Ge4SSe6Te (space group P3m1, No. 156), at the lattice parameters of Pt4SSe6Te by DFT (LDA) => density of states within about 0.4 eV of the Fermi level 0.469 states/eV per atom
TaPd3TeSe7 (space group Pm, No. 6), +1.2% axial strain in the [001] direction by HSE06+D3(BJ) => density of states within about 0.4 eV of the Fermi level 0.297 states/eV per atom, energy relative to the unstrained cell 0.716 meV/atom, uniaxial stress, positive in tension 0.974 GPa
RhTa (space group Pnma, No. 62) by r²SCAN-L => density of states within about 0.4 eV of the Fermi level 0.769 states/eV per atom
Fe3Ir4Co (space group I4/mmm, No. 139) by PBEsol+SOC => density of states within about 0.4 eV of the Fermi level 1.298 states/eV per atom, largest spin moment on one atom 2.100 μB, largest orbital moment on one atom, in size 0.082 μB
Pd5FeSb (space group P4/mmm, No. 123), -2.25% axial strain in the [110] direction by DFT-HSE06 => density of states within about 0.4 eV of the Fermi level 0.209 states/eV per atom, largest spin moment on one atom 3.927 μB
In2AuCuPd6 (space group P-1, No. 2), -1.6% equibiaxial strain in (001) by DFT-PBEsol => density of states within about 0.4 eV of the Fermi level 0.416 states/eV per atom, energy relative to the unstrained cell 7.780 meV/atom, mean in-plane stress, positive in tension -5.229 GPa
In8CuAgNi2 (space group P422, No. 89) by rVV10 => density of states within about 0.4 eV of the Fermi level 0.447 states/eV per atom
Ni4Ru5Nb3 (space group Pmmm, No. 47) by MS-B86bl => density of states within about 0.4 eV of the Fermi level 0.756 states/eV per atom
Ag3Pd3CaSr2Ba3 (space group C2, No. 5), +2% equibiaxial strain in (100) by rev-vdW-DF2 => density of states within about 0.4 eV of the Fermi level 0.511 states/eV per atom
RuInS4 (space group P21/c) by SOGGA => density of states within about 0.4 eV of the Fermi level 0.471 states/eV per atom
Ti3Si2O (space group C2/m, No. 12) by TM => density of states within about 0.4 eV of the Fermi level 0.621 states/eV per atom
WV2N3 (space group P3, No. 143), +1% equibiaxial strain in (0001) by LAK => density of states within about 0.4 eV of the Fermi level 0.609 states/eV per atom
Ti6C3N2 (space group C2/m, No. 12), -1% equibiaxial strain in (010) by vdW-DF => density of states within about 0.4 eV of the Fermi level 0.364 states/eV per atom
TiHfAsSb (space group P3m1, No. 156), P3m1 atomic arrangement with 38% mixed pairs by DFT-r2SCAN => density of states within about 0.4 eV of the Fermi level 0.476 states/eV per atom, energy relative to the P63mc order -107.0 meV/atom
Ag3FeF7 (space group Cmmm, No. 65) by DFT-PBEsol => density of states within about 0.4 eV of the Fermi level 0.540 states/eV per atom, spin polarisation near the Fermi level 36.36 %, largest spin moment on one atom 3.979 μB
Al10Co2NbTaTi2 (space group I4/mmm, No. 139) by PBEsol+SOC => density of states within about 0.4 eV of the Fermi level 0.785 states/eV per atom
Y3NiLiCuAl3 (space group P-62c), +2.4% biaxial strain in the (0001) plane by DFT-PBEsol => density of states within about 0.4 eV of the Fermi level 0.810 states/eV per atom, energy relative to the unstrained cell 4.549 meV/atom, mean in-plane stress, positive in tension 1.010 GPa
Nb2VTiS8 (space group P-3m1, No. 164) by r²SCAN+D3(BJ) => density of states within about 0.4 eV of the Fermi level 0.476 states/eV per atom, spin polarisation near the Fermi level 30.71 %, largest spin moment on one atom 1.208 μB
CoTi2O4 (space group Fd-3m) by BEEF-vdW (remark: doubtful) => density of states within about 0.4 eV of the Fermi level 0.610 states/eV per atom, spin polarisation near the Fermi level -73.03 %, largest spin moment on one atom 2.251 μB
CuCo7Nb3Ti (space group R3m, No. 160) by AM05 => density of states within about 0.4 eV of the Fermi level 1.394 states/eV per atom
Ti12CO3N2 (space group Cmm2, No. 35), pressure: 10 GPa by vdW-DF2 => density of states within about 0.4 eV of the Fermi level 0.554 states/eV per atom
Ga2Al2N2PAs (space group Amm2, No. 38), Amm2 atomic arrangement with 50% mixed pairs by WC => density of states within about 0.4 eV of the Fermi level 0.098 states/eV per atom
Ni6Ta7 (space group R-3m, No. 166) by DFT-r2SCAN => density of states within about 0.4 eV of the Fermi level 0.889 states/eV per atom, shear modulus (Hill average) 108.4 GPa, Young's modulus (Hill average) 281.2 GPa, elastic constant C11 396.1 GPa, elastic constant C12 147.9 GPa, elastic constant C13 146.1 GPa
Bi2Fe (space group I4/mcm, No. 140), magnetic ordering: 90° spiral by rev-vdW-DF2 => density of states within about 0.4 eV of the Fermi level 1.087 states/eV per atom, largest spin moment on one atom 2.254 μB
Cr3NiN (space group P-4m2), on the lattice of Cr3PtN by OFR2 => density of states within about 0.4 eV of the Fermi level 0.924 states/eV per atom, largest spin moment on one atom 2.560 μB
Mg4Sc6HfZr (space group I4/mmm), -1% biaxial strain in the (001) plane by HISS => density of states within about 0.4 eV of the Fermi level 0.667 states/eV per atom, energy relative to the unstrained cell 0.829 meV/atom, mean in-plane stress, positive in tension -0.544 GPa
PdF2 (space group Pa-3) by vdW-DF-cx => density of states within about 0.4 eV of the Fermi level 0.730 states/eV per atom
PdFeLa2Ge4 (space group Amm2, No. 38), (100)-layered antiferromagnetic order by SOGGA => density of states within about 0.4 eV of the Fermi level 0.678 states/eV per atom, largest spin moment on one atom 1.718 μB
In6CuSb2 (space group P-62m, No. 189), P-62m atomic arrangement with 42% mixed pairs by DFT-r2SCAN => density of states within about 0.4 eV of the Fermi level 0.429 states/eV per atom, energy relative to the P-62m order with 50% unlike pairs 49.33 meV/atom
AgNi8In3 (space group R3m), +1.5% biaxial strain in the (10-10) plane, other dimensions held by DFT-PBEsol => density of states within about 0.4 eV of the Fermi level 1.140 states/eV per atom, energy relative to the unstrained cell 6.025 meV/atom, mean in-plane stress, positive in tension 4.824 GPa
Cd4Rh2Mn (space group P4/mmm, No. 123) by DFT-PBEsol => density of states within about 0.4 eV of the Fermi level 0.543 states/eV per atom, shear modulus (Hill average) 30.11 GPa, Young's modulus (Hill average) 82.90 GPa, elastic constant C11 166.0 GPa, elastic constant C12 61.53 GPa, elastic constant C13 106.7 GPa
Au2Pt9Mn (space group P4/mmm, No. 123) by DFT-r2SCAN => density of states within about 0.4 eV of the Fermi level 0.808 states/eV per atom, spin polarisation near the Fermi level 2.59 %, largest spin moment on one atom 4.123 μB